GeSn₂ in P3̄m1 / PBE / volume: 32.1 Å³ per atom